{"formula": "LiRh₃", "sg": "Imm2", "xc": "TASK", "remark": "not checked against measurements", "areal ballistic conductance for transport normal to the (111) plane [×10¹⁵ S/m²]": 1.32, "orientation-averaged ballistic conductance per unit area [×10¹⁵ S/m²]": 1.16}
{"formula": "Ca₂Pt₂Cd", "sg": "Immm", "xc": "r²SCAN", "remark": "not checked against measurements", "areal ballistic conductance for transport normal to the (111) plane [×10¹⁵ S/m²]": 0.556, "orientation-averaged ballistic conductance per unit area [×10¹⁵ S/m²]": 0.513}
{"formula": "Lu₂Ni₂Al", "sg": "Immm", "xc": "TASK", "remark": "not checked against measurements", "areal ballistic conductance for transport normal to the (111) plane [×10¹⁵ S/m²]": 0.586, "orientation-averaged ballistic conductance per unit area [×10¹⁵ S/m²]": 0.543}
{"formula": "Ta₃B₄", "sg": "Immm", "xc": "TASK", "remark": "not checked against measurements", "areal ballistic conductance for transport normal to the (111) plane [×10¹⁵ S/m²]": 0.715, "orientation-averaged ballistic conductance per unit area [×10¹⁵ S/m²]": 0.699}